DFT results

HSE06 on r2SCAN geometries predicts that an O atom (neighbours Ga at 1.84 Å (which has 4 O), Ga at 1.86 Å (3 O), Ga at 2.13 Å (5 O); 3.26 Å from the defect) at an O vacancy (charge +1; the missing O was bonded to 2 Ga; nearest metals Ga at 1.8 Å, Ga at 1.9 Å, Ga at 2.6 Å, Ga at 3.6 Å and Ga at 3.6 Å) in amorphous Ga<sub>2</sub>O<sub>3</sub> (a-Ga<sub>2</sub>O<sub>3</sub>) (remark: a learned potential made the glass; the structure isn't a minimum in HSE06; this form is never the stable one in HSE06) has a net s spin on the atom (in its PAW sphere) of 0.002 electrons and a net p spin on the atom (in its PAW sphere) of 0.034 electrons.

ωB97M-V without VV10//ωB97X-D3(BJ) gives gaseous SiMe2(NMe2) (name: (dimethylamido)dimethylsilicon) a dipole moment of 0.95 D.

r2SCAN meta-GGA predicts that a substitutional yttrium impurity at the aluminum site in ScAl<sub>7</sub>N<sub>8</sub> [Cm, No. 8] (chemically ordered alloy, 2a site, 4 N neighbors, mean bond length 1.91 Å) has a Bader charge of the Y atom (defect charge 0) of 1.98 e.

PBE0-D3(BJ) gives the gas-phase reaction Te(OEt)2 → Te(OH)(OEt) + C2H4 (remark: not checked against measurements) a reaction enthalpy at 298 K of 75.7 kJ/mol and a reaction entropy at 298 K and 1 bar of 170 J/(mol K).